DFT results

[rev-vdW-DF2//r²SCAN+rVV10] H-covered AlN(000-1), reaction GaH(g) → GaH* (adsorption of a growth species), H on three top atoms in four, 1.00 nm² cell (remark: not checked against measurements): adsorption energy (negative if bound) = -1.37 eV
[transition-state theory on ωB97M-V//r²SCAN+rVV10] a-SiO2 with an OH site density of 4.1 sites/nm², reaction [CH3O3S]* + Mo(CO)6 → [CH3O3S]Mo(CO)5* + CO at a full inhibitor layer of methanesulfonic acid (bound by MeSO3H + OH* → CH3SO3* + H2O; 3.4 per nm²), less one molecule per cell,, 10 Pa gas pressure, 1.45 nm² cell (remark: not checked against measurements; one patch of a glass that a learned potential made; the slab has a lower form; with estimated vibrations): log10 k_fwd (k_fwd in s⁻¹, adsorbed reactant) at 250 °C = -1.4
[optB88-vdW//r²SCAN+rVV10] amorphous Si3N4 with 4.3 NH2 and 4.3 NH per nm², reaction N-H* + Ru(tmm)(CO)3 → N-Ru(CO)3(tmm·H)* (Ru(tmm)(CO)3 = tricarbonyl(trimethylenemethane)ruthenium) at a full inhibitor layer of methanesulfonic acid (bound by MeSO3H + NH2* → CH3SO3* + NH3; 3.4 per nm²), less one molecule per cell,, 1.16 nm² cell (remark: not checked against measurements; its edge-sharing tetrahedra may be unusually reactive; one patch of a glass that a learned potential made; the slab has a lower form): ΔE‡ relative to the separated reactants = 1.11 eV, activation energy from the adsorbed state = 1.95 eV, ΔETS = ETS(with inhibitor) − ETS(without inhibitor), best site on each surface = 0.97 eV, energy of the adsorbed products relative to the separated reactants = 0.57 eV
[DFT (PBEsol)] perovskite SrTiO3/BaTiO3 (001) superlattice, 3 and 1 cation planes in turn, stress-free, space group Pc, pseudocubic axes a ≤ b (remark: not checked against measurements; the cell is polar, so this may be a frozen ferroelectric's response; omits the quantum motion that keeps real SrTiO3 non-polar): ionic polarization P_ion (nominal charges) = 16.4 μC/cm2
[r²SCAN+rVV10 on rev-vdW-DF2 geometries] bare Ru(0001), ordered monolayer of the carboxylic acid C13H26O2 (R-COOH → RCOO* + ½ H2, R = dodecyl), 5.29 molecules per nm², 1 per cell (remark: not checked against measurements): monolayer formation energy per molecule from the uncoated substrate and the vapor (negative values favorable) = -2.35 eV, substrate workfunction (WF) before SAM deposition = 5.16 eV
[DD-RSH-CAM] Cu2O (Pn-3m), Co_{i} center (remark: this charge state isn't settled): Co–O nearest-neighbour bond length for charge +3 = 1.91 Å, Co–O nearest-neighbour bond length for charge +1 = 1.87 Å
[rev-vdW-DF2] the reaction CCO* → C2* + O* on Ir(211) (remark: not checked against measurements): reaction energy relative to isolated adsorbed species, without coadsorbate interactions = -0.37 eV
[LAK on r²SCAN geometries] amorphous In-Ga-Zn-O (In:Ga:Zn = 5:1:3), O atom (bonded to 3 In; 3.42 Å from the defect) at an O vacancy (charge +2; the missing O was bonded to 2 In and 2 Zn; nearest metals In at 2.4 Å, Zn at 2.5 Å, Zn at 2.5 Å, In at 2.7 Å and Zn at 3.0 Å) (remark: such values missed their lab check; a learned potential made the glass; the sign means little, as η is near 1): nuclear quadrupole coupling constant C_Q of ¹⁷O = 3.72 MHz
[DFT (r2SCAN)] diamond cubic Si (Fd-3m), nearest-neighbor F_{i}–C_{Si} pair, charge +1, C1 but nearly Cs symmetry, local vibrational mode: the 2nd highest of 4: change in harmonic wavenumber when the defect's carbon-12 atom is replaced by carbon-13 = -16.8 cm^-1, ²⁸Si→³⁰Si isotope shift of the harmonic frequency for one Si atom 2.00 Å from the defect's C = -1.9 cm^-1
[r²SCAN+rVV10] a-Al2O3 with an OH site density of 7.2 sites/nm², reaction O-H* + SiH3(nBu) → O-SiH2(nBu)* + H2 (SiH3(nBu) = butylsilane), 1.11 nm² of surface per supercell (remark: this method missed its lab check on barriers; a higher saddle may lie on the way; includes a surface proton's move; one patch of a glass that a learned potential made; the slab has a lower form): activation energy from the adsorbed state = 0.80 eV
[scalar-relativistic r²SCAN] isolated Ne⁰–Re⁰ atom pair, for the lowest-energy unrestricted determinant found: total spin squared ⟨S²⟩ at an interatomic distance of 0.6 Å = 3.76, total spin squared ⟨S²⟩ at an interatomic distance of 0.7 Å = 0.79, total spin squared ⟨S²⟩ at an interatomic distance of 0.8 Å = 0.77, total spin squared ⟨S²⟩ at an interatomic distance of 0.9 Å = 0.76, total spin squared ⟨S²⟩ at an interatomic distance of 1 Å = 0.76, total spin squared ⟨S²⟩ at an interatomic distance of 1.1 Å = 0.77
[a collision-limit estimate on PBE0-D3(BJ)] gas-phase reaction [Ti(SMe)4]2 → 2 Ti(SMe)4 (remark: not checked against measurements): log10 of an upper bound on the high-pressure rate constant in s⁻¹ at 200 °C = 6.6, log10 of an upper bound on the high-pressure rate constant in s⁻¹ at 300 °C = 9.1, log10 of an upper bound on the high-pressure rate constant in s⁻¹ at 400 °C = 10.8
[DFT (r2SCAN)] Ti2AlN (P63/mmc), H trapped at a vacancy of N (remark: not checked against measurements): log₁₀ cv for 50% H trapping at 100 °C (cv in vacancies per host atom) = -13.4, log₁₀ cv for 50% H trapping at 400 °C (cv in vacancies per host atom) = -7.5, log₁₀ cv for 50% H trapping at 800 °C (cv in vacancies per host atom) = -4.7
[CCSD(T)//ωB97X-D3(BJ)] electron-impact dissociative attachment of MoHCl gas forming MoH and Cl⁻ (remark: not checked against measurements): 0 K thermochemical limit for the reaction = 0.33 eV
[r²SCAN+rVV10] single Ru adatom on 1 ML pseudomorphic W/Mo(110) (remark: the added element's arrangement is assumed): minimum adatom–W distance in the ground-state adsorption geometry = 2.40 Å, adatom height at the lowest-energy site, relative to the outermost atom of the clean surface = 1.79 Å, QTAIM (Bader) charge at the minimum-energy site = -0.63 e, abs(ms) of the adatom from Hirshfeld partitioning, lowest-energy adsorption site = 0.00 μB
[LAK ΔSCF on r²SCAN geometries] amorphous In-Ga-Zn-O (In:Ga:Zn = 1:2:1), metal atom (of those within 4 Å) whose 1s level changes most at an O vacancy (charge +2) (remark: not checked against measurements; a learned potential made the glass; without the cell's charged background, about 0.2 eV higher per unit of positive charge; some sites include a lasting rearrangement of the glass): ΔEB(Ga 2p) relative to the Ga average in the defect-free film (mean of 7 sites where the atom is Ga) = 0.62 eV, Ga 2p CLS (min. of 7 Ga sites, site BE minus average Ga BE in the defect-free film) = 0.17 eV, Ga 2p core-level shift (CLS) from the mean Ga 2p BE of the defect-free film, maximum across the 7 sites that are Ga = 1.13 eV, ΔEB(In 3d) relative to the In average in the defect-free film (mean of 4 sites where the atom is In) = 0.16 eV, In 3d CLS (min. of 4 In sites, site BE minus average In BE in the defect-free film) = -0.13 eV, In 3d core-level shift (CLS) from the mean In 3d BE of the defect-free film, maximum across the 4 sites that are In = 0.79 eV
[DD-PBE0] Cl dopant at the O site of amorphous Ga-Zn-O with cation ratio Ga:Zn = 1:5, O site, original bond lengths 1.82 Å (Ga) and 1.94, 2.07, 2.11 Å (Zn) (remark: a learned potential made the glass; not checked against measurements; one site in one model; the ion has left its site, so it's more like an interstitial near a neutral vacancy): transition level (+/-) below Ec = 0.47 eV
[HISS + transition-state theory with r²SCAN prefactors] doubly H-occupied O vacancy in a-InGaZnO4 (quench rate 270×10¹² K/s), site-averaged (remark: a learned potential made the glass; not checked against measurements): log10 of the hop rate (s⁻¹) for the lowest-barrier H jump between metal atoms, charge state 0, 100 °C = -0.3, log10 of the hop rate (s⁻¹) for the lowest-barrier H jump between metal atoms, charge state 0, 250 °C = 3.5, log10 of the hop rate (s⁻¹) for the lowest-barrier H jump between metal atoms, charge state 0, 400 °C = 5.6
[harmonic transition-state theory on optB88-vdW//rev-vdW-DF2] Al(CH3CH(CH2)CH3)Cl2* → AlCl2* + CH3CH(CH2)CH3* on CoAl(110) (mixed Al/Co termination) (remark: the same calculation in rev-vdW-DF2 missed its lab check on barriers; no saddle, as the path falls straight to the products): log10(kf/s⁻¹) at 200 °C = 10.0, log10(kf/s⁻¹) at 300 °C = 10.4, log10(kf/s⁻¹) at 400 °C = 10.7, log10 of the backward rate constant in site⁻¹ s⁻¹ at 300 °C and unit coverages = 9.6, log10 of the probability of reaction per surface impingement from the gas at 300 °C = 0.0
[LAK with a full core hole on r²SCAN geometries] amorphous In-Ga oxide (In:Ga = 1:1), O atom (neighbours Ga at 1.87 Å (which has 4 O), In at 2.04 Å (4 O), In at 2.20 Å (4 O); 2.53 Å from the defect) at an O vacancy (charge 0; the missing O was bonded to 3 In; nearest metals In at 1.8 Å, In at 2.0 Å, In at 2.0 Å, Ga at 3.2 Å and In at 3.6 Å), 1 eV broadening, energy scale calibrated to ZnO's measured peak (remark: not checked against measurements; a learned potential made the glass): O K-edge absorption intensity at the top of peak 1 of 3 (as a cross section) = 0.80 Mb, peak absorption cross section at the oxygen K edge (2nd peak out of 3) = 0.82 Mb, O K-edge XAS peak height (absolute cross section, 3rd of 3 peaks) = 0.40 Mb
[DFT (PBEsol)] Ir_1 on W(110) (remark: the same calculation in r2SCAN+rVV10 missed its lab check on barriers): adatom migration barrier for hopping in the most favourable direction = 0.911 eV
[r²SCAN+rVV10] wurtzite GaN with Gd on 8.33% of the cation sites, (0001) film at +2% biaxial strain, one quasi-random Ga44Gd4N48 cell, uniform polarization reversal through the layered hexagonal structure (remark: this method missed its lab check; real films switch at far lower fields): forward intrinsic coercive field (maximum-slope estimate from the switching path) = 34.9 MV/cm, Ec (intrinsic, max. path slope, backward) = 34.9 MV/cm
[rev-vdW-DF2] Ti(CH3) adsorbed on N/Ti-terminated TiN(100) (remark: this method missed its lab check): E_f [reference phases: Ti(s), CH4(g), H2(g)] = 1.81 eV
[DFT (r2SCAN)] monoclinic Ga2O3, nearest-neighbor O_{i}–O_{i} pair, minimum-energy configuration at every charge state (remark: not checked against measurements): minimum principal component of the elastic dipole tensor, charge state +2, Fermi level at the valence band maximum (positive for expansion) = 12.5 eV, P2 (principal elastic dipole components ordered P1 ≤ P2 ≤ P3, positive = expansive), q = +2, EF = E_VBM = 17.7 eV, largest principal value of the elastic dipole tensor in charge state +2 with the Fermi level at the VBM (positive for lattice expansion) = 25.4 eV